formula, space group, functional, remark, ΔE_mix vs. R-3 Zn2SiO4 and R-3 Zn2GeO4 [meV/atom]
Zn12Si5GeO24, P1, HSE06, doubtful: it includes the strain energy of another functional's geometry, 1.465